Simulation summary

melt-quenched amorphous InGaZnO4 (quench rate 270 K/ps), Zn atom (bonded to 4 O; to 5 O without the defect; 3.40 Å from the defect) at an O vacancy (charge +2; the missing O was bonded to 1 In, 1 Ga and 2 Zn; nearest metals Zn at 1.6 Å, In at 2.3 Å, Zn at 2.3 Å, Ga at 2.7 Å and In at 3.4 Å) / HSE06 on r2SCAN geometries (remark: such values missed their lab check; a learned potential made the glass) / ⁶⁷Zn quadrupolar coupling constant C_Q: 19.5 MHz
low quartz (silica), Be on the Si site, charge -1, spin 1/2, about C1 symmetry, nucleus: O with 1 Si at 1.62 Å and 1 Be at 1.64 Å, 2.27 Å from the atom with the most spin / DD-PBE0 on HSE06 geometries / Fermi contact hyperfine coupling a_iso of ¹⁷O: -76.8 MHz / anisotropic part b of the ¹⁷O hyperfine interaction (A∥ = a_iso + 2b): -76.1 MHz / e²qQ/h for ¹⁷O: -7.58 MHz / Voronoi spin population of the atom: 0.469 electrons